[PBE] PdTeSe (P3m1), Cl incorporated on the Se sublattice (Cl_Se), substitution level 1/9: energy of substitution = -0.24 eV
[PBE+D3(BJ)] SnReS3Se (P3m1), Al substituting for Sn, 1 in 4: energy of substitution = -1.80 eV
[PBE] B1 LiBr, Te incorporated on the Br sublattice (Te_Br), substitution level 1/16 (remark: doubtful: it includes the strain energy of another functional's geometry): energy of substitution = 3.30 eV
[PW91] CuFe2O4 (I4_1/amd), Na incorporated on the Cu sublattice (Na_Cu), substitution level 1/4 (remark: doubtful: it includes the strain energy of another functional's geometry): energy of substitution = -1.76 eV
[r²SCAN] ordered Si0.5Sn0.5 (P3m1), Bi incorporated on the Sn sublattice (Bi_Sn) (site 1 of 3), substitution level 1/12 (remark: doubtful: it includes the strain energy of another functional's geometry): energy of substitution = 1.12 eV
[SevenNet-l3i5 (machine-learned potential)] Cd5ZnS5Se (P2), Sb incorporated on the S sublattice (Sb_S) (site 2 of 3), substitution level 1/10: energy of substitution = 1.97 eV
[PBEsol] akimotoite (MgSiO3) (R-3), Bi incorporated on the Mg sublattice (Bi_Mg), substitution level 1/8: energy of substitution = 8.66 eV
[r2SCAN+D3(BJ)] GeAsSe, In incorporated on the Ge sublattice (In_Ge) (site 2 of 2) in a sheet, substitution level 1/8 (remark: doubtful: it includes the strain energy of another functional's geometry): energy of substitution = 0.58 eV
[PET-MAD-S 1.6 (machine-learned potential)] Li4Rh2HgSi (R3m), Ge incorporated on the Si sublattice (Ge_Si), substitution level 1/4: energy of substitution = 0.17 eV
[PBEsol] In2GaAlO6 (Cm), Si incorporated on the In sublattice (Si_In) (4-fold site), substitution level 1/6: energy of substitution = -3.37 eV
[revTPSS] Ge7Si5 (R3), P substituting for Si (site 1 of 5), 1 in 10 (remark: doubtful: it includes the strain energy of another functional's geometry): energy of substitution = 0.40 eV
[PBEsol] WMoSeTe3 (P3m1), Bi incorporated on the Se sublattice (Bi_Se), substitution level 1/4 (remark: doubtful: it includes the strain energy of another functional's geometry): energy of substitution = 1.84 eV
[RPBE] CdAl2O4 (I41/amd), Li substituting for Cd, 1 in 4 (remark: doubtful: it includes the strain energy of another functional's geometry): energy of substitution = -0.20 eV
[PET-OMat-S (machine-learned potential)] VSnS4 (P2/m), Sb incorporated on the Sn sublattice (Sb_Sn), substitution level 1/4 (remark: not the ground state; doubtful: it includes the strain energy of another functional's geometry): energy of substitution = 0.29 eV
[PBE] InP (I-4m2), Si incorporated on the P sublattice (Si_P), -1.5% (001) epitaxial strain, dopant fraction 1/16 (remark: doubtful): energy of substitution = 1.68 eV
[PBE] Au2AgSn (P-6m2), Al incorporated on the Sn sublattice (Al_Sn), substitution level 1/8 (remark: doubtful: it includes the strain energy of another functional's geometry): energy of substitution = -0.50 eV